orthorhombic BaBi(BF4)F6 (Pnma) by r2SCAN meta-GGA -> average Bader charge of Ba 1.82 e, average Bader charge of Bi 3.05 e, average Bader charge of B 2.53 e, average Bader charge of F -0.74 e
rock-salt SrPo by r2SCAN+rVV10 -> average Bader charge of Sr 1.46 e, average Bader charge of Po -1.46 e
monoclinic Rh6Ir2Pt (C2/m) by r2SCAN meta-GGA -> average Bader charge of Rh 0.08 e, average Bader charge of Ir -0.09 e, average Bader charge of Pt -0.33 e
cubic Cr2MnCo (F-43m) by r2SCAN meta-GGA -> average Bader charge of Cr 0.26 e, average Bader charge of Mn 0.16 e, average Bader charge of Co -0.68 e
ZrTaGa (P4/nmm) by r2SCAN meta-GGA -> average Bader charge of Zr 1.38 e, average Bader charge of Ta 0.15 e, average Bader charge of Ga -1.53 e
Ni3Pt4Zn (I4/mmm) by r2SCAN meta-GGA -> average Bader charge of Ni 0.42 e, average Bader charge of Pt -0.49 e, average Bader charge of Zn 0.69 e
triclinic AgC3N2H6S (P-1) by r2SCAN+rVV10 -> average Bader charge of Ag 0.55 e, average Bader charge of C 0.30 e, average Bader charge of N -1.24 e, average Bader charge of H 0.14 e, average Bader charge of S 0.16 e
monoclinic Ta4CSe5 (C2/m) by r2SCAN meta-GGA -> average Bader charge of Ta 1.65 e, average Bader charge of C -2.12 e, average Bader charge of Se -0.90 e
monoclinic Ge3Br5F (Cm) by r2SCAN+rVV10 -> average Bader charge of Ge 1.11 e, average Bader charge of Br -0.51 e, average Bader charge of F -0.76 e
BaMgAl2Si (Imm2) by r2SCAN meta-GGA -> average Bader charge of Ba 1.15 e, average Bader charge of Mg 1.45 e, average Bader charge of Al -0.17 e, average Bader charge of Si -2.27 e
orthorhombic Nb3Mn (Cmcm) by r2SCAN meta-GGA -> average Bader charge of Nb 0.13 e, average Bader charge of Mn -0.39 e
NaCu2UBr8 (P-1) by r2SCAN+U -> average Bader charge of Na 0.88 e, average Bader charge of Cu 0.70 e, average Bader charge of U 2.25 e, average Bader charge of Br -0.57 e
rhombohedral PdAlO2 (R-3m) by r2SCAN meta-GGA -> average Bader charge of Pd 0.46 e, average Bader charge of Al 2.59 e, average Bader charge of O -1.52 e
monoclinic CaMn4O8 (C2/m) by r2SCAN+U -> average Bader charge of Ca 1.66 e, average Bader charge of Mn 1.90 e, average Bader charge of O -1.16 e
monoclinic Na3CrSiO4(CO3) (P2_1/m) by r2SCAN+U -> average Bader charge of Na 0.89 e, average Bader charge of Cr 1.91 e, average Bader charge of Si 3.31 e, average Bader charge of C 2.34 e, average Bader charge of O -1.46 e
Ca2PdPtZn (Imm2) by r2SCAN meta-GGA -> average Bader charge of Ca 1.36 e, average Bader charge of Pd -1.11 e, average Bader charge of Pt -1.57 e, average Bader charge of Zn -0.04 e